Simulation summary

HSE06 hybrid DFT predicts that Pb5STe4 (C2/m) has a calculated band gap E_g of 1.1 eV.
DFT (PBEsol) gives Y(Hf) in CrHfSi (Pnma, No. 62) (1 out of 8) a density of states within about 0.4 eV of the Fermi energy of 0.657 states/eV per atom.
optB88-vdW predicts that LiSr4Bi3O12 (Im-3m) has a calculated band gap E_g of 0.6 eV.
SevenNet-l3i5 (machine-learned potential) predicts that neutral Va(O) in C3OTi4 (Cmmm, No. 65) (32-atom supercell, referenced to the pure elements) has a defect formation enthalpy ΔH_f of 4.5 eV.
r2SCAN meta-GGA gives AgPtSc (P4/nmm, No. 129) a density of states within about 0.2 eV of the Fermi energy of 0.497 states/eV per atom.
PET-MAD-S 1.6 (machine-learned potential) gives Sb2Sr (P21/m, No. 11) a cell volume per atom of 32 Å³ per atom.
HSE12 gives an isolated sheet of ScSe3Si (R-3, No. 148) (number of layers: 1) a calculated band gap E_g of 2.5 eV.
In the lab, CdBr2 (C19, R-3m) shows a density of 5.192 g/cm³. HSE06+D3 predicts that CdBr2 (C2/m) has an a-axis lattice constant of 4.021 Å, a c-axis lattice parameter of 38.56 Å, a theoretical density of 5.024 g cm⁻³, a mean nearest-neighbour distance of 2.792 Å and a mean interatomic distance between bromine and its 3 nearest neighbouring atoms of 2.792 Å.
DFT (PBEsol) predicts that the (100) MgTe surface (P42/mnm, No. 136) (7.8 Å thick) has a conduction band minimum below the vacuum level of 3.2 eV.
HISS predicts that the (110) CrO4Pd surface (I41md, No. 109) (8.9 Å thick) (remark: doubtful: it includes the strain energy of another functional's geometry) has an E_surf of 1.4 J m⁻².
DFT (PBEsol) predicts that neutral Mo(Ti) (next to 11 Mo and 3 Ti) in Mo13Ti3 (Amm2, No. 38) (Ti-rich limit, 32-atom supercell) has a defect formation enthalpy ΔH_f of 0.4 eV.
HSE06 hybrid DFT predicts that Sc substituting for Mg in chalcopyrite MgSiP2 (I-42d) (1 in 16) (remark: doubtful) has a total magnetic moment per cell of 1 μB.
r2SCAN meta-GGA predicts that Sb(P) in Al3As3GaP (P3m1, No. 156) (1 out of 4) has a substitutional energy of 1.2 eV.
vdW-DF3-opt1 gives Mg4La2NiAu (Amm2) a density of states within about 0.4 eV of the Fermi energy of 0.630 states/eV per atom.
PBEsol+D3(BJ) gives an isolated sheet of As2SeTe2 (R-3m, No. 166) (2 layers thick) a cleavage energy E_cl of 0.8 J m⁻².
DFT (PBEsol) gives Au2Ba3CuMg3 (P-62m, No. 189) a cell volume per atom of 28 Å³ per atom.
r2SCAN meta-GGA gives BiMnO4 (Cmmm, No. 65) a magnetization M of 0.6 μB/atom.
DFT (PBEsol) predicts that HfRh2Si2Ti (Pmn21, No. 31) has a bulk elastic modulus of 204 GPa.
GAM gives the (110) Al4Ir5Zn surface (P4/mmm, No. 123) (8.4 Å thick) a density of states within about 0.2 eV of the Fermi energy of 0.541 states/eV per atom.
HSE06 hybrid DFT predicts that Sn(Pd) in In3Pd2 (P-3m1, No. 164) (1 out of 12) (remark: doubtful) has a substitutional energy of 2.4 eV.
SOGGA predicts that GaY3Zn2 (P-3m1, No. 164) has a density of states within about 0.2 eV of the Fermi energy of 0.886 states/eV per atom.
r2SCAN meta-GGA gives neutral Va(Mg) in AlMgRu4Sc2 (P4/mmm, No. 123) (32-atom simulation cell) a density of states within about 0.4 eV of the Fermi energy of 0.991 states/eV per atom.
r2SCAN meta-GGA predicts that Nb2C (P-3m1) has a density of states within about 0.4 eV of the Fermi energy of 0.441 states/eV per atom.
HSE06 hybrid DFT gives Ca2Ti2S3O3 (Fmm2) a formation energy per atom of -2.4 eV/atom.
DFT (PBEsol) predicts that Ag3Ti4 (I4/mmm, No. 139) has an elastic constant C33 of 161.0 GPa, an elastic constant C44 of 69.26 GPa, a ν_H of 0.327, an isotropic aggregate V_P of 5.049 km s⁻¹, an aggregate shear-wave velocity V_S of 2.562 km s⁻¹ and a Debye temperature from elastic constants of 335.2 K.
r2SCAN+D3(BJ)-ATM predicts that neutral Va(V) (site 2 of 3) in Rh5V3 (Amm2, No. 38) (32-atom simulation cell) has a degree of spin polarisation around E_F of 7.34 % and a maximum site-projected spin moment of 1.620 μB.
MACE-MPA-0 (machine-learned potential) predicts that CoFe3MnNiPd2 (C2/m, No. 12) has a bulk elastic modulus of 152 GPa.
DFT (PBEsol) gives the (010) Ag5Cu surface (Amm2, No. 38) (5.6 Å thick) a WF of 4.4 eV.
r2SCAN meta-GGA predicts that neutral Va(Ti) in a sheet of Se10Sn2Ti2Zr (30-atom simulation cell) (remark: doubtful: the cell, or its vacuum, may be too small for this result) has a mean outward displacement of first-shell atoms from the defect site of 0.169 Å and a maximum change in position of a host atom of 0.816 Å.
HSE06 hybrid DFT predicts that the (100) CsLi2Sb surface (Pmmn, No. 59) (4.8 Å thick) has an E_surf of 0.3 J m⁻².
DFT-LDA predicts that Ca9In3N2 (P-3m1) has a density of states within about 0.4 eV of the Fermi energy of 0.758 states/eV per atom.
HSE06 hybrid DFT gives Ca2AgSbS4 (P2/m) a calculated band gap E_g of 1.7 eV.